Computed values

zincblende Si$_{0.5}$Ge$_{0.5}$ [F$\bar{4}$3m], interstitial C (C$_{\mathrm{i}}$), an ordered alloy, charge 0, atom: Si with 1 C at 1.79 Å and 3 Ge at 2.37 to 2.52 Å, 1.8 Å from the defect by PBEsol ΔSCF on r2SCAN geometries (remark: such values missed their lab check; one k-point can split like atoms by about 0.3 eV; the frozen core may make Si's shifts 10 to 20% too large) -> Si 2p core-electron binding energy shift (ΔCEBE) relative to the pristine lattice 0.06 eV
aqueous cleavage of the Si-O bond of Si((CH2)3NH2)(OH)2-OSiH3 (a cluster model of a low-k film or a silane's monolayer) by F⁻, 3 added explicit waters, c(etchant) = 1 mol/L, along the associative path by ωB97M-V/C-PCM//B3LYP-D4 (remark: this method missed its lab check; the change with temperature is unreliable) -> per-bond log10 TST rate (rate in s⁻¹) for 1 M etchant at T = 80 °C 0.9
non-crystalline In-Ga oxide of metal composition In:Ga = 1:5, Ga atom (bonded to 4 O; to 6 O without the defect; 2.07 Å from the defect) at an O vacancy (charge 0; the missing O was bonded to 2 In and 2 Ga; nearest metals In at 2.0 Å, In at 2.0 Å, Ga at 2.1 Å, Ga at 2.5 Å and Ga at 3.1 Å) by r2SCAN (remark: not checked against measurements; a learned potential made the glass; with the core hole its sign may differ) -> Ga 1s binding energy shift in the initial-state approximation, relative to the Ga mean in the pristine film 0.21 eV, initial-state gallium 1s core-electron binding energy minus that of the same atom without the defect 0.43 eV
H$_{3}$PO$_{4}$-promoted aqueous Si–Cl hydrolysis in Si(SiH$_{3}$)$_{3}$–Cl (a model cluster for Si after halogen etching), 3 added explicit waters, c(etchant) = 1 mol/L, along the associative path by PBE0-D3(BJ)/SMD//B3LYP-D4 (remark: this method missed its lab check; the change with temperature is unreliable) -> per-bond log10 TST rate (rate in s⁻¹) for 1 M etchant at T = 80 °C 4.7, per-bond log10 TST rate (rate in s⁻¹) for 1 M etchant at T = 160 °C 4.5
the gas-phase reaction MoOF2 → MoF2 + O by RPBE//PBE0-D3(BJ) (remark: not checked against measurements) -> enthalpy change for the reaction at 298 K 684.6 kJ mol⁻¹
Al$_{2}$O$_{3}$ (amorphous), reaction Al-O + H2 → Al-H + H-O of one molecule with one Al-O bond, attack at the Al of one AlO5 unit, 1.83 Å bond taken as typical, leaving O shared by 3 Al at 98° and 107° to this bond by PBE0-D3(BJ) on r2SCAN+rVV10 geometries (remark: barely checked against measurements; a learned potential made the glass; probably about 0.2 eV too low, to judge by coupled cluster on molecules; the search is unsure in glasses with a metal; includes the molecule's move from another atom, where it may react more easily) -> activation energy E$_{a}$ from the lowest-energy pre-reaction state at the bond 1.38 eV
gas-phase dissociation ZnH(OtBu) → Zn(OtBu) + H by r2SCAN-D4//ωB97X-D3(BJ) (remark: not checked against measurements) -> BDE at 0 K 3.36 eV
bare TiN(100), Zr atom (bonded to 4 Cl, and to N of the surface) of intact adsorbed ZrCl4, coverage 0.86 per nm² by RPBE ΔSCF on r2SCAN+rVV10 geometries (remark: not checked against measurements; less sure for a transition metal in a compound) -> work-function-corrected Zr 3d5/2 binding energy shift vs. Zr with 4 bonded Cl neighbours in ZrCl$_{4}$ vapour (Φ of the adsorbate-free surface added) -6.04 eV
Cl abstraction from adsorbed cyclo[CH(SiCl$_{2}$)CHCHCHCH] giving adsorbed cyclo[CH(SiCl)CHCHCHCH] and adsorbed Cl on Si-terminated C54-TiSi$_{2}$(111) by r2SCAN+rVV10//rev-vdW-DF2 (remark: not checked against measurements) -> ΔE$_{rxn}$ (species adsorbed separately) 0.11 eV
cleavage of the Si–O bond by aqueous H$_{2}$F$_{3}$⁻ in the SiF$_{3}$-OSiH$_{3}$ cluster model of SiO$_{2}$, 3 additional explicit H₂O, etchant at 1 mol L⁻¹, alternative pathway (associative) rather than the lowest found by r2SCAN-D4/SMD//B3LYP-D4 (remark: this method missed its lab check) -> largest free energy barrier at 25 °C measured from the reactants or any preceding minimum 26.8 kJ mol⁻¹
aqueous conversion of [Bi(NH3)5(H2O)2]³⁺ (distorted pentagonal bipyramidal, singlet) to [Bi(NH3)5]³⁺ (square pyramidal, singlet), stoichiometry completed with H₂O(l) by r2SCAN-D4/SMD//B3LYP-D4 with no outer waters (remark: not checked against measurements) -> ΔG⦵ at 25 °C -5.9 kJ mol⁻¹
scission of surface-bound Mo(PF$_{2}$)$_{2}$(PF$_{3}$)$_{2}$ into surface-bound Mo(PF$_{2}$)$_{2}$(PF$_{3}$) and PF$_{3}$ on Mo(110) by harmonic transition-state theory on rev-vdW-DF2 (remark: this method missed its lab check on barriers; only an estimate, as no saddle converged) -> lg(k$_{fwd}$/s⁻¹) at 200 °C 7.9, lg(k$_{fwd}$/s⁻¹) at 300 °C 8.9, lg(k$_{fwd}$/s⁻¹) at 400 °C 9.7
gaseous Cu(acac)(C2H4), name: (acetylacetonato)(ethylene)copper by ωB97M-V//ωB97X-D3(BJ) (remark: not checked against measurements) -> ionization energy without geometry relaxation 8.09 eV, ionization energy (adiabatic) 7.69 eV
ferroelectric o-phase (Pca21) Hf$_{0.5}$Zr$_{0.5}$O$_{2}$ (001) layer between two grounded Ti-terminated TiN (111) contacts, 8 cation planes thick, ordered alloy, at -2% biaxial strain, rock-salt TiN strained to fit the film, abrupt single-domain model, polarization counted from cubic fluorite by PBEsol on r2SCAN+rVV10 geometries (remark: the same calculation in HSE06 missed its lab check) -> n-type SBH (polarization away from the interface) 0.88 eV, electron barrier height for polarization directed toward the interface 0.51 eV, Schottky barrier for holes Φ$_{Bp}$ (P away from the contact) 3.17 eV, Φ$_{p}$ (P pointing toward the interface) 3.54 eV
amorphous SiO$_{2}$ terminated with free OH groups at 1.4 per nm², etch step (*O)3Si(OH) + HF(g) → (*O)2SiF(OH) + *OH (HF breaking the Si-O back bond), at the silicon atom originally bound to oxygen at 1.62, 1.64, 1.64 and 1.66 Å, with the 1.64 Å bond being cleaved, 1.45 nm² slab model by transition-state theory on HSE06-D3(BJ)//r2SCAN+rVV10 with a ωB97M-V cluster correction (remark: r2SCAN+rVV10 missed its lab check on barriers; one patch of a glass that a learned potential made; one site of one small amorphous model; the surface is metastable, as it has a lower form) -> common logarithm of the rate in s⁻¹ per empty site for crossing the barrier from the gas at 1 Torr and 25 °C -8.0, common logarithm of the rate in s⁻¹ per empty site for crossing the barrier from the gas at 1 Torr and 250 °C -3.8, common logarithm of the rate in s⁻¹ per empty site for crossing the barrier from the gas at 1 Torr and 600 °C -1.5
ordered Ga$_{0.125}$Al$_{0.875}$N [Cm], Be replacing Al (Be$_{\mathrm{Al}}$), atomically ordered alloy, substitution at the 4b Wyckoff site, 4 neighbouring N atoms, average site–N distance 1.89 Å by DD-RSH-CAM -> distance between Be and its nearest neighbor N in the 0 charge state 1.70 Å, magnitude of the Be displacement from its lattice site for defect charge 0 0.45 Å, distance between Be and its nearest neighbor N in the -1 charge state 1.81 Å, magnitude of the Be displacement from its lattice site for defect charge -1 0.02 Å
Si$_{2}$W [I4/mmm], neutral missing Si atom (V$_{\mathrm{Si}}$), Δμ_Si = 0 relative to the pure element by PBEsol on rescaled r2SCAN geometries (remark: not checked against measurements; vacancy energies converge slowly with the cell's size in this crystal) -> defect formation energy 2.2 eV
GaInO$_{4}$Zn [P2/m], Li–H complex (Li$_{\mathrm{Zn}}$–H$_{\mathrm{i}}$), Ga and Zn ordered in rows, charge 0, atom: O with 2 Ga at 1.87 Å, 1 Li at 1.90 Å and 1 Zn at 2.29 Å, 1.9 Å from the defect by HSE06 ΔSCF on r2SCAN geometries (remark: such values missed their lab check) -> O 1s core-level shift relative to the same site in the perfect crystal -0.46 eV, O 1s core-level binding energy shift relative to the average over O sites in the perfect crystal -0.19 eV
the aqueous cleavage of the Si-C bond of Si(OH)3-CH3 (a cluster model of a low-k organosilicate) by HF with H3O⁺, 3 further explicit waters, etchant at 1 mol/L, its parts already together, associative path by ωB97M-V/SMD//B3LYP-D4 (remark: this method missed its lab check) -> electronic energy change on forming the reactant complex from the isolated reactants -45.3 kJ mol⁻¹, electronic energy of the first transition state (Si–F bond formation with 3 hydrogen transfers) with respect to the isolated reactants -4.9 kJ mol⁻¹, E$_{el}$(adduct intermediate) − E$_{el}$(separated reactants) -55.2 kJ mol⁻¹, electronic energy of TS2 (Si–C bond cleavage and 2 H transfers) relative to separated reactants 89.8 kJ mol⁻¹, relative electronic energy of the product complex (separated reactants set to zero) -150.4 kJ mol⁻¹
amorphous Ga2O3, O atom (neighbours Ga at 1.84 Å (which has 4 O), Ga at 1.87 Å (4 O), Ga at 2.08 Å (5 O); 3.33 Å from the defect) at an O vacancy (charge +2; the missing O was bonded to 3 Ga; nearest metals Ga at 2.2 Å, Ga at 2.3 Å, Ga at 2.7 Å, Ga at 3.3 Å and Ga at 3.8 Å), 1 eV broadening, energy scale calibrated to ZnO's measured peak by LAK with a full core hole on r2SCAN geometries (remark: such values missed their lab check; a learned potential made the glass) -> O K-edge XANES onset energy at σ = 0.25 Mb 532.45 eV, absorption-weighted mean photon energy ⟨E⟩ at the O K edge from 528 to 548 eV 538.66 eV, location of the 1st of 2 maxima in the O K-edge absorption cross-section 534.4 eV, position of the 2nd of 2 oxygen K-edge absorption peaks 540.7 eV
MoSi$_{2}$ [I4/mmm], free-standing [100] nanowire (d = 1.06 nm), Mo$_{7}$Si$_{14}$ per period, 21 atoms in total by r2SCAN (remark: magnetic here, unlike the bulk, perhaps spuriously; functionals differ widely on its moments; its moments gain little, and may vanish with more k-points) -> largest local magnetic moment on any atom 0.76 μB, lowest site magnetic moment (largest moment taken as positive) -0.02 μB, summed site magnetic moments Σm_i per 21-atom cell 0.93 μB
cubic diamond (C), Nb substitutional (Nb$_{\mathrm{C}}$), ground-state configuration in each charge state by HSE06 -> relaxation volume of the defect with charge 0 15.0 Å3, minimum dE_f/dε over defect orientations for biaxial tensile strain in the (001) plane, charge state 0 -819 meV/%, upper bound over defect orientations of the formation energy change per unit tensile biaxial strain in the (001) plane, defect charge 0 -693 meV/%, lowest slope of formation energy vs. tensile strain among defect orientations, uniaxial stress along [110], charge 0 -405 meV/%, rate of change of the formation energy with uniaxial-stress tensile strain along [110], q = 0, highest value over orientations -343 meV/%
the bcc Mo(110) / 9 atomic planes of O-terminated monoclinic MoO2(010) / bcc Mo(110) junction, listed from the bottom up, matched at 12:3:12 surface cells, strained by up to 2.8%, each crystal's close-packed rows turned from the last one's by 12° then 12° by r2SCAN + Landauer transport (remark: this method missed its lab check on sharp joins of pure metals; an idealized interface; a layer is distorted or partly rebuilt; a lower structure may exist) -> specific resistance (resistance × area) 4.79 fΩ m², average probability of electron reflection 84.9 %, Landauer conductance per unit area 0.1771 ×10¹⁵ S/m²
gaseous MeNO2⁺, doublet, cation of: nitromethane by ωB97X-D3(BJ) -> zero-point vibrational energy (ZPVE) 1.310 eV, lowest normal-mode frequency (harmonic) 72 cm⁻¹, highest ν$_{harm}$ 3188 cm⁻¹